Computed values

gas-phase reaction [GaH2Et]2 → 2 GaH2Et | a collision-limit estimate on r2SCAN-D4//PBE0-D3(BJ) (remark: not checked against measurements) | log10 of the upper-bound first-order rate constant (s⁻¹) in the high-pressure limit at 200 °C 6.8 | log10 of the upper-bound first-order rate constant (s⁻¹) in the high-pressure limit at 300 °C 9.1 | log10 of the upper-bound first-order rate constant (s⁻¹) in the high-pressure limit at 400 °C 10.7